Computed values

Within G0W0 from r2SCAN, Ag3Hg2In3Te8 (P-4) (start: r²SCAN) is found to have a min. E_g^dir (G0W0, r2SCAN start) of 0.52 eV and a G₀W₀/r²SCAN gap difference E_g(direct) − E_g(fundamental) of 0.00 eV. Within r2SCAN+rVV10, Ag16CuHg8Sn7Se8S24 (Cm) is found to have a net spin moment of 0.00 μB/atom.